Calculated properties

r²SCAN gives a self-supporting film (orientation (10-10), thickness 1.2 nm) of niobium disilicide (space group P6_222) (17 atomic layers, symmetric Si termination, as-cut d_12 = 0.66 Å to the subsurface Si layer) a relaxed interlayer distance between layers 1 and 2 from the top of 0.517 Å, a relaxed interlayer distance between layers 2 and 3 from the top of 0.599 Å and a relaxed interlayer distance between layers 3 and 4 from the top of 0.713 Å.
r²SCAN predicts that a self-supporting film (orientation (111), thickness 1.19 nm) of silver (space group Fm-3m) (5 atomic layers thick, top surface covered by an ordered hydrogen overlayer at 6.9 atoms nm⁻²) (remark: the adsorbed layer is unstable against desorbing as molecules) has a relaxed interlayer distance between layers 1 and 2 from the top of 2.414 Å, a relaxed interlayer distance between layers 2 and 3 from the top of 2.373 Å and a relaxed interlayer distance between layers 3 and 4 from the top of 2.364 Å.
r²SCAN predicts that a self-supporting film (orientation (10-10), thickness 3 nm) of Al3Pd2 (space group P-3m1) (25 atomic planes, top and bottom surfaces terminated by aluminum) has a relaxed interlayer distance between layers 1 and 2 from the top of 1.175 Å, a relaxed interlayer distance between layers 2 and 3 from the top of 1.214 Å and a relaxed interlayer distance between layers 3 and 4 from the top of 1.165 Å.
r²SCAN predicts that a self-supporting film (orientation (110), thickness 3.99 nm) of niobium (space group Im-3m) (17-atomic-layer-thick film) has a relaxed interlayer distance between layers 1 and 2 from the top of 2.241 Å, a relaxed interlayer distance between layers 2 and 3 from the top of 2.352 Å and a relaxed interlayer distance between layers 3 and 4 from the top of 2.335 Å.